Formula  Symmetry  System  Theory  Remark  Result  experiment
Au2MgF12  P-4m2  P = 0.5 GPa  r2SCAN+D3(BJ)  -  ΔV/V_0 -1.964 %  -
Fe3CrNb2  P63/mmc  +1.2% uniaxial strain parallel to [0001]  GGA-PBEsol  -  lattice parameter along the a axis 4.778 angstrom; lattice parameter c 7.713 angstrom; ρ_calc 8.826 g/cm³; average nearest-neighbor distance 2.481 angstrom; smallest first-neighbour distance of chromium 2.393 angstrom; distance from Cr to its farthest first-shell neighbor 2.393 angstrom  -
ZnPb2SSe2  Cmc21  -  r2SCAN meta-GGA  -  formation enthalpy -0.7 eV per atom  -
Ge2SnTe4  C2/m  -  MS2  doubtful: it includes the strain energy of another functional's geometry  formation enthalpy -0.1 eV per atom  -
Hf2TaPtSi4  Pmm2  -  MACE-MPA-0 (machine-learned potential)  doubtful: it relaxed to a cell whose proportions differ from the given one's by over 8%  atomic volume 17 Å^3/atom  -
AuBi  P63/mmc  -  WC  -  atomic volume 25 Å^3/atom  -
wurtzite ZnS  -  +1.5% (11-20) biaxial strain  HSE06 hybrid DFT  -  computed E_g (direct) 3.197 eV  unstrained ZnS (2H, P63mc): band gap 3.91 eV (2 K, gap at Gamma)
CrB-type TaB  -  -0.5% (001) biaxial strain  GGA-PBEsol  -  average DOS within approximately ±0.2 eV of the Fermi level 0.205 states/eV per atom; average electron speed at the Fermi level 6.695 10⁵ m/s; E(ε) − E(0) 1.315 meV/atom; average in-plane stress (σ_xx + σ_yy)/2 (tensile > 0) -3.229 GPa  -
BiInKCs  R3m  -  HLE17  -  electron band mass 0.51 m₀  -
Co5Hf  F-43m  -  optB86b-vdW  -  magnetization M 1.1 μB per atom  -
CuCo3NbTa  R3m  -  DFT-LDA  -  atomic volume 12 Å^3/atom  -
Au2SrBaO8  P1  -  HSE06 hybrid DFT  -  computed electronic band gap 1.9 eV  -